Simulation summary

Compound  Symmetry  System  Method  Remark  Result
ordered Sb2SSe1.5Te0.5  #6  at the lattice parameters of In4S2Se3Te  mTASK  -  median energy of the optical transitions 2.841 eV
WAu5  #189  -  rSCAN  -  density of states within about 0.2 eV of the Fermi level 0.578 states/eV per atom
ordered BiSe1.75S0.25  #8  -  r²SCAN+rVV10  -  hole mass (harmonic mean over directions) 0.254 m_e
TiWS3Se  #160  -  GFN1-xTB (tight binding)  doubtful: it relaxed to a cell whose proportions differ from the given one's by over 8%  elastic constant C33 88.53 GPa; elastic constant C44 5.34 GPa; Poisson's ratio (Hill average) 0.323